DFT results

HSE06@PBE run on K4ZnP2 (space group C2221) finished: theoretical E_gap = 1.82 eV
PBE run on Al2S3 (space group R-3c) finished: V/N = 17.5 A^3/atom
r²SCAN run on TaWRu3Co3 (space group P4mm), +1.5% equibiaxial strain in (001) finished: V/N = 13.2 A^3/atom
PET-OMat-S (machine-learned potential) run on Ag2CuSn (space group P3m1) finished: formation energy from the elements = 0.14 eV per atom
revPBE run on VOBr, ultrathin sheet, biaxial strain ε_∥ = +2% finished: magnetic moment = 0.67 μB per atom
LAK run on W3MoO12 (space group P4) (remark: doubtful: it includes the strain energy of another functional's geometry) finished: formation energy from the elements = -2.32 eV per atom
WC run on Ni2MoWSi8 (space group C222) finished: density of states within about 0.4 eV of the Fermi energy = 0.665 states/eV per atom
PBE run on ScInO3 (space group R3c), on the lattice of InGaO3 finished: electron effective mass m* = 0.41 m_e
PBE+U run on LaCoF6 (space group P42/mcm) finished: magnetic moment = 0.50 μB per atom
PBE+D3(BJ) run on PbSnPSb (space group R3m) finished: formation energy from the elements = 0.15 eV per atom
rSCAN run on Ag2ReMoO6 (space group R-3) finished: density of states within about 0.2 eV of the Fermi energy = 0.287 states/eV per atom
PET-MAD-S 1.6+D3(BJ) (machine-learned potential) run on 1T-HfS2, -3% biaxial strain in (0001), no Poisson relaxation finished: strain energy E_s = 23.03 meV atom⁻¹, mean biaxial stress (tension positive) = -5.822 GPa
PBE run on Ca6SiGeO2 (space group Imm2), +2.4% uniaxial strain along [100] finished: strain energy E_s = 4.037 meV atom⁻¹, stress along the uniaxial loading direction (positive for tension) = 2.598 GPa
PBEsol run on Ti2Si3C5 (space group P3m1), +0.5% [0001] uniaxial strain finished: strain energy E_s = 0.272 meV atom⁻¹, stress along the uniaxial loading direction (positive for tension) = 1.529 GPa
r²SCAN run on Pd2InSb (space group Pmma), +2% equibiaxial strain in (010) finished: theoretical E_gap = 0.00 eV
PBE+U run on Bi3VNbO9 (space group P21) finished: V/N = 13.8 A^3/atom
PET-MAD-S 1.6+D3(BJ) (machine-learned potential) run on Cs2HgTe2 (space group Pbam) finished: bulk modulus = 12 GPa
PBE run on Mo2FeGe2 (space group Pnnm) finished: V/N = 14.5 A^3/atom
EAM (force field) run on Ta2W (space group Fmmm), uniaxial ε_[100] = +1.5%, ε_⊥ = 0 finished: strain energy E_s = 3.642 meV atom⁻¹, stress along the uniaxial loading direction (positive for tension) = 4.477 GPa
PBEsol run on Ca3TiO5 (space group I4/mcm) finished: V/N = 12.9 A^3/atom
PBEsol run on Y2ScInN4 (space group C2/m), uniaxial ε_[001] = +2.4%, ε_⊥ = 0 finished: mean nearest-neighbour distance = 2.339 Å, shortest In–X distance (X in the first shell) = 2.363 Å, longest In–neighbour distance in the first coordination sphere = 2.454 Å
PBE run on Ga4PAs2Sb (space group Amm2), +2% uniaxial strain along [010], other dimensions held finished: strain energy E_s = 3.196 meV atom⁻¹, stress along the uniaxial loading direction (positive for tension) = 2.197 GPa
PBE run on Cs2Cd2Cl3Br3 (space group P-6m2), +1% biaxial strain in the (10-10) plane finished: lattice constant c = 6.829 Å, density = 3.906 g/cm3, mean nearest-neighbour distance = 2.951 Å, shortest Cl–X distance (X in the first shell) = 2.672 Å, longest Cl–neighbour distance in the first coordination sphere = 2.678 Å, strain perpendicular to the (10-10) plane = -0.604 %
PBEsol run on layered LiTiO2 finished: density of states within about 0.2 eV of the Fermi energy = 0.393 states/eV per atom, mean magnitude of the group velocity on the Fermi surface = 3.894 10⁵ m/s